## Mo2Ru4AgAl in R-3m, -2.4% uniaxial strain along [0001]
DFT (r2SCAN) results
calculated energy band gap: 0.0 eV

## VWCu2 in Cmmm, on the lattice of VWIr2
HISS+SOC results
calculated energy band gap: 0.0 eV

## intermetallic AgCu<sub>2</sub>Sn<sub>2</sub> in P-6m2, hexagonal
DFT-LDA results
calculated energy band gap: 0.0 eV

## chromium indium boride Cr<sub>2</sub>InB<sub>2</sub> in Cmmm, orthorhombic, uniaxial [010] strain of +1.5%
r2SCAN+rVV10 results
calculated energy band gap: 0.0 eV